{"compound": "solid Ta(dmamp)2(NtBu)Cl", "system": "crystal of discrete molecules packed in P21/c, 4 f.u. in the primitive cell", "method": "rev-vdW-DF2", "average length of the Ta–Cl bonds [angstrom]": 2.440, "average length of the Ta–N bonds [angstrom]": 2.274, "average length of the Ta–O bonds [angstrom]": 1.961, "nearest C–H distance between neighboring molecules [angstrom]": 2.68, "closest intermolecular H···H contact [angstrom]": 2.20, "nearest O–H distance between neighboring molecules [angstrom]": 2.68}